At the HSE06 on r²SCAN+rVV10 geometries level, a free-standing (-111) film of 2 cation layers cut from monoclinic (P21/c) Hf0.5Zr0.5O2 (Hf and Zr in alternate planes, bare) (remark: not checked against measurements; the k-mesh can miss a band edge) shows a bulk-referenced EA on the higher-vacuum-level side of the slab of 2.40 eV and a depth of the bulk conduction band minimum below vacuum on the lower-vacuum-level side of 2.34 eV.

According to one-shot HSE06 on r²SCAN+rVV10 orbitals and geometries, a free-standing (010) film of 4 cation layers cut from polar orthorhombic (Pca21) ZrO2 (polar axis c, bare) (remark: not checked against measurements; the k-mesh can miss a band edge) has an EA (bulk band edge, mean of both faces) of 2.77 eV.